Simulation summary

PBE predicts that trigonal MgZn2Si3N6 in P31m has an electron effective mass of 0.25 electron masses.

PBEsol predicts that Be2ZnCd3Te6 in P1 has an electron effective mass of 0.11 electron masses.

r²SCAN+D3(BJ) predicts that a sheet of monoclinic SnPtS2Se2 in P2/m (number of layers: 2) has an electron effective mass of 0.56 electron masses.

LDA gives rhombohedral ScInO3 in R3c an electron effective mass of 0.39 electron masses.

SCAN predicts that monoclinic zirconium(IV) bromide in P2/c (remark: doubtful) has an electron effective mass of 2.82 electron masses.

rev-vdW-DF2 gives a sheet of orthorhombic PAsO4 in Pnma (number of layers: 2) (remark: doubtful) an electron effective mass of 1.07 electron masses.

LAK predicts that monoclinic Sc2BiSbSe4Te2 in Cm (remark: doubtful) has an electron effective mass of 0.68 electron masses.

LDA gives Sn2GeC3N8 in Pm an electron effective mass of 0.37 electron masses.

PBEsol predicts that trigonal Al2GaF9 in P-3m1 has an electron effective mass of 0.56 electron masses.

r²SCAN gives TiGe2O6 in C2 an electron effective mass of 1.71 electron masses.

LDA gives monoclinic YLuCl6 in C2 (remark: doubtful) an electron effective mass of 1.16 electron masses.

LDA gives orthorhombic Cs2Rb3KBr6 in Cmmm an electron effective mass of 0.29 electron masses.

r²SCAN gives K3MgCd2F9 in P-3m1 an electron effective mass of 0.53 electron masses.

PW91 predicts that cubic LiAgBa2F6 in Fm-3m has an electron effective mass of 0.51 electron masses.

r²SCAN predicts that ZrSiC2 in R3m has an electron effective mass of 0.52 electron masses.

r²SCAN+D3(BJ)-ATM predicts that KLaZrSnO6 in I4/mmm (remark: doubtful) has an electron effective mass of 3.39 electron masses.

PBE+D3(BJ) predicts that orthorhombic CdZnGeO4 in Pmma has an electron effective mass of 0.16 electron masses.

PBE+D3(BJ) predicts that monoclinic In4Al2Ga2S3Se5 in Pm has an electron effective mass of 0.15 electron masses.

PBEsol predicts that CdMgZnO3 in P1 has an electron effective mass of 0.19 electron masses.

r²SCAN gives monoclinic YLuSi2O7 in C2 an electron effective mass of 0.51 electron masses.

r²SCAN+D3(BJ)-ATM gives orthorhombic Sn3ZnO4 in Pmm2 an electron effective mass of 0.48 electron masses.

r²SCAN+D3(BJ) predicts that monoclinic Al4In2Ga2Te3Se5 in Pm (remark: doubtful) has an electron effective mass of 0.25 electron masses.

r²SCAN predicts that monoclinic Al5In3P4As2Sb2 in Cm has an electron effective mass of 0.17 electron masses.

PBE+U gives monoclinic TiSnSi2O8 in Pm an electron effective mass of 0.88 electron masses.